Simulation summary

Q: What does PBE0 give for an Al vacancy paired with substitutional Cl on the O site in α-Al₂O₃ (remark: Cl_O–v_Al(+2) can rearrange into a lower defect; Cl_O–v_Al can rearrange into a lower defect; the host may rearrange around v_Al(+1); v_Al can rearrange into a lower defect)?
A: The binding energy for Cl_O• + V_Al• -> (Cl_O-V_Al)•• (positive if bound) is 2.80 eV.

Task: estimate the HSE06 result for Ga on Hf's site next to Ga on Hf's site in HfZrO4 (space group Pc) (an ordered alloy) (remark: some electrons of Ga_Hf–Ga_Hf(-4) may be the host's own; some electrons of Ga_Hf(-3) may be the host's own; the host may rearrange around Ga_Hf(-3)).
Answer: binding energy for n-type limit, E_F = E_c (positive if bound) -0.50 eV

Q: What does PBE0 give for substitutional F on the O site paired with substitutional Cl on the O site in ZnO?
A: The binding energy for Cl_O• + F_O• -> (Cl_O-F_O)•• (positive if bound) is -0.45 eV.

Q: What does HSE06 give for Fe on Ga's site next to interstitial Ga in wurtzite GaN (space group P63mc) (remark: Fe_Ga–Ga_i(+1) has rearranged away from the named sites)?
A: The binding energy for n-type limit, E_F = E_c (positive if bound) is 2.96 eV and the binding energy for neutral defects (positive if bound) is 3.41 eV.

Q: What does PBE0 give for interstitial H next to interstitial H in BN (space group F-43m)?
A: The binding energy for Hᵢ• + Hᵢ• -> (Hᵢ-Hᵢ)•• (positive if bound) is -0.39 eV and the binding energy for Hᵢ× + Hᵢ× -> (Hᵢ-Hᵢ)× (positive if bound) is 3.58 eV.

Q: What does HSE06 give for substitutional Mg on the Zr site paired with substitutional Al on the Zr site in baddeleyite (ZrO₂) (remark: the host may rearrange around Al_Zr–Mg_Zr(+1); the host may rearrange around Mg_Zr(+1))?
A: The binding energy for Al_Zr× + Mg_Zr• -> (Al_Zr-Mg_Zr)• (positive if bound) is 1.06 eV.

Q: What does HSE06 give for a S substitutional paired with a Ge substitutional in diamond (C)?
A: The binding energy for Ge_C× + S_C•• -> (Ge_C-S_C)•• (positive if bound) is -0.75 eV, the binding energy for Ge_C× + S_C• -> (Ge_C-S_C)• (positive if bound) is -0.59 eV, the binding energy for Ge_C× + S_C× -> (Ge_C-S_C)× (positive if bound) is -0.21 eV and the binding energy for Ge_C× + S_C′ -> (Ge_C-S_C)′ (positive if bound) is 0.00 eV.

Q: What does PBE0 give for an O vacancy paired with a La vacancy in A-La₂O₃ (remark: v_La–v_O(-5) may not be converged)?
A: The binding energy for V_La′′′ + V_O′′ -> (V_La-V_O)′′′′′ (positive if bound) is -0.61 eV.

Q: What does r2SCAN give for a Zn vacancy paired with substitutional N on the O site in monoclinic InGaZnO₄ (space group P2/m, no. 10) (ordered arrangement of the alloy atoms) (remark: the host may rearrange around N_O–v_Zn(+5); N_O–v_Zn(+5) may not be converged; N_O–v_Zn can rearrange into a lower defect; N_O(+4) may not be converged; the host may rearrange around v_Zn(+1); a lower state of v_Zn(+1) may be missing)?
A: The binding energy for N_O•••• + V_Zn• -> (N_O-V_Zn)••••• (positive if bound) is 3.61 eV.

Q: What does HSE06 give for substitutional N on the O site paired with substitutional Al on the Hf site in monoclinic HfO₂ (remark: the host may rearrange around N_O(+3))?
A: The binding energy for Al_Hf′ + N_O••• -> (Al_Hf-N_O)•• (positive if bound) is 2.96 eV.

Q: What does HSE06 give for substitutional La on the Ca site paired with substitutional La on the Ca site in cubic CaF₂ (space group Fm-3m, no. 225) (remark: the host may rearrange around La_Ca–La_Ca(-2); the host may rearrange around La_Ca(-1))?
A: The binding energy for La_Ca′ + La_Ca′ -> (La_Ca-La_Ca)′′ (positive if bound) is 0.63 eV.

Q: What does r2SCAN give for O on Se's site next to Re on W's site in 2H-WSe2 (space group P63/mmc) (remark: the donor level of Re_W is probably too deep)?
A: The binding energy for O_Se× + Re_W• -> (O_Se-Re_W)• (positive if bound) is -0.27 eV, the binding energy for O_Se× + Re_W× -> (O_Se-Re_W)× (positive if bound) is -0.16 eV and the binding energy for O_Se× + Re_W′ -> (O_Se-Re_W)′ (positive if bound) is -0.21 eV.

Q: What does r2SCAN give for substitutional C on the O site paired with substitutional C on the O site in α-quartz SiO₂ (remark: the host may rearrange around C_O–C_O(+2))?
A: The binding energy for C_O× + C_O•• -> (C_O-C_O)•• (positive if bound) is 4.95 eV.

Task: estimate the HSE06 result for a C substitutional paired with a C substitutional in Ge.
Answer: binding energy for C_Ge× + C_Ge× -> (C_Ge-C_Ge)× (positive if bound) -1.11 eV, binding energy for C_Ge× + C_Ge× + e⁻ -> (C_Ge-C_Ge)′ (positive if bound) -0.88 eV, binding energy for C_Ge× + C_Ge× + 2 e⁻ -> (C_Ge-C_Ge)′′ (positive if bound) -0.76 eV and binding energy for C_Ge× + C_Ge× + 3 e⁻ -> (C_Ge-C_Ge)′′′ (positive if bound) -0.69 eV

Q: What does HSE06 give for substitutional Si on the Ga site paired with substitutional Se on the As site in GaAs?
A: The binding energy for p-type limit, E_F = E_v (positive if bound) is -0.58 eV, the binding energy for E_F = E_v + E_g/2 (positive if bound) is -0.58 eV, the binding energy for n-type limit, E_F = E_c (positive if bound) is -0.05 eV and the binding energy for neutral defects (positive if bound) is -0.05 eV.

Task: estimate the PBE0 result for a Sn vacancy paired with substitutional Nb on the Sn site in rutile SnO₂ (remark: Nb_Sn–v_Sn(+1) can rearrange into a lower defect; the host may rearrange around Nb_Sn–v_Sn(+1); Nb_Sn–v_Sn can rearrange into a lower defect; v_Sn(0) can rearrange into a lower defect; the host may rearrange around v_Sn(0); v_Sn can rearrange into a lower defect).
Answer: binding energy for Nb_Sn• + V_Sn× -> (Nb_Sn-V_Sn)• (positive if bound) 1.65 eV

Task: estimate the r2SCAN result for Hf on Si's site next to interstitial O in β-Si3N4 (space group P63/m).
Answer: binding energy for Hf_Si× + Oᵢ× -> (Hf_Si-Oᵢ)× (positive if bound) 1.01 eV

Task: estimate the r2SCAN result for a H interstitial paired with an O vacancy in cubic Y₂O₃ (space group Ia-3, no. 206) (remark: the atom fills the vacancy).
Answer: binding energy for V_O•• + Hᵢ′ -> (V_O-Hᵢ)• (positive if bound) 2.61 eV

Task: estimate the HSE06 result for a Pt substitutional paired with an Al substitutional in Si.
Answer: binding energy for Al_Si′ + Pt_Si•• -> (Al_Si-Pt_Si)• (positive if bound) 1.23 eV, binding energy for Al_Si′ + Pt_Si• -> (Al_Si-Pt_Si)× (positive if bound) 0.94 eV and binding energy for Al_Si′ + Pt_Si× -> (Al_Si-Pt_Si)′ (positive if bound) 0.67 eV

Q: What does r2SCAN give for an O-on-N antisite paired with an O-on-N antisite in sinoite (Si₂N₂O)?
A: The binding energy for O_N• + O_N• -> (O_N-O_N)•• (positive if bound) is -0.86 eV and the binding energy for O_N′ + O_N′ -> (O_N-O_N)′′ (positive if bound) is 0.57 eV.

Task: estimate the HSE06 result for a H interstitial paired with a Si vacancy in hafnon (HfSiO₄) (remark: the host may rearrange around v_Si–H_i(+1); v_Si(0) can rearrange into a lower defect; v_Si can rearrange into a lower defect).
Answer: binding energy for V_Si× + Hᵢ• -> (V_Si-Hᵢ)• (positive if bound) 2.60 eV

Task: estimate the r2SCAN result for a C-on-Si antisite paired with a C-on-Si antisite in 3C-SiC (space group F-43m, no. 216).
Answer: binding energy for C_Si× + C_Si× -> (C_Si-C_Si)× (positive if bound) -0.03 eV

Q: What does HSE06 give for a H interstitial paired with substitutional Nb on the Ti site in rutile TiO₂ (space group P4₂/mnm, no. 136) (remark: sensitive to the host's soft mode)?
A: The binding energy for Nb_Ti• + Hᵢ• -> (Nb_Ti-Hᵢ)•• (positive if bound) is 0.00 eV and the binding energy for Nb_Ti× + Hᵢ× -> (Nb_Ti-Hᵢ)× (positive if bound) is -0.01 eV.

Q: What does PBE0 give for substitutional Si on the Ga site paired with substitutional Hf on the Ga site in β-Ga₂O₃?
A: The binding energy for Hf_Ga• + Si_Ga• -> (Hf_Ga-Si_Ga)•• (positive if bound) is -0.22 eV.